DFT results

compound  space group  theory  result
θ-CuGa2  P4/mmm, No. 123  r²SCAN  states at the Fermi level 0.23 per eV per atom
triclinic C10H8Cl3N3OS  P-1, No. 2  r2SCAN+rVV10  elastic constant (C44) 6.5 GPa; elastic constant (C55) 12.6 GPa; elastic constant (C66) 7.6 GPa; elastic constant (C14) -2.5 GPa; elastic constant (C15) 3.2 GPa; elastic constant (C16) -5.6 GPa
tetragonal La-Pd-Ga compound LaPd3Ga4  P4/mmm, No. 123  r²SCAN  reflectance (450 nm) 49 %; reflectance (550 nm) 64 %; reflectance (633 nm) 69 %; reflectance (650 nm) 71 %
tetragonal Y-Mg-Al compound Y5Mg4Al4  I4/m, No. 87  r²SCAN  bulk modulus 56 GPa
CuTi5S10  P-1  r²SCAN  formation energy -1.42 eV/atom
tetragonal Zr-Mn-Ga compound Zr2MnGa  P4/mmm, No. 123  r²SCAN  states at the Fermi level per eV per atom of its element (Zr 4d) 0.65; states at the Fermi level per eV per atom of its element (Mn 3d) 0.42; states at the Fermi level per eV per atom of its element (Ga 4s) 0.018; states at the Fermi level per eV per atom of its element (Ga 4p) 0.19
orthorhombic rubidium iron tin bromide (Rb2FeSnBr6)  Immm, No. 71  r2SCAN+U+rVV10  electron mass (along a) 1.0 m_e; electron mass (along c) 1.3 m_e; electron mass (along b) 1.4 m_e
cubic V-Ir-Pt compound V6IrPt  Pm-3, No. 200  r²SCAN  mean Bader basin volume (V) 10.6 Å³; mean Bader basin volume (Ir) 22.8 Å³; mean Bader basin volume (Pt) 22.3 Å³
trigonal potassium manganese ruthenium oxide (KMnRuO6)  P312, No. 149  r²SCAN  computed band gap 0.62 eV
double perovskite Pr2CoTiO6  -  r2SCAN+U  elastic constant (C11) 280 GPa; elastic constant (C12) 131 GPa; elastic constant (C13) 130 GPa; elastic constant (C22) 226 GPa; elastic constant (C23) 125 GPa; elastic constant (C33) 270 GPa
monoclinic palladium zirconium telluride (PdZrTe3)  P2_1/m, No. 11  r2SCAN+rVV10  mean interband ε2 from 800 to 2500 nm 22
orthorhombic Ag5SbS4  Immm, No. 71  r²SCAN  electron mass (along a) 0.16 m_e; electron mass (along b) 0.36 m_e; electron mass (along c) 42 m_e
cubic Ta-Zn compound TaZn3  Pm-3m, No. 221  r²SCAN  mean Bader charge (Ta) 0.86 e; mean Bader charge (Zn) -0.29 e
Pd8GeBi2  Immm  r²SCAN  volume 17.1 Å³/atom
tetragonal Hf-Ru-Zn compound Hf5Ru4Zn  P4/mmm, No. 123  r²SCAN  volume 17.0 Å³/atom
Nb2PtSn  P4/mmm  r²SCAN  plasma frequency 4.95 eV; rms Fermi velocity 5.00 ×10⁵ m/s; resistivity times mean free path 10.9 ×10⁻¹⁶ Ω m²; lowest plasma frequency 3.51 eV; highest plasma frequency 5.54 eV; resistivity times mean free path along best axis 8.83 ×10⁻¹⁶ Ω m²